Simulation summary

Calculations on a hydroxylated MgO (111) facet (initially 13.1 bridging OH/nm²) at a surface uptake of 1.1 HF/nm² (surface area of 0.92 nm² per cell) with r2SCAN+rVV10 (remark: a rebuilt layer, which a real surface needn't reach; from a provisional projection) yield a mean ICOHP per F–Mg bond, added F with 3 Mg neighbours of -1.16 eV and an average covalent bond order ICOBI between F and Mg for newly added F bonded to 3 Mg of 0.09.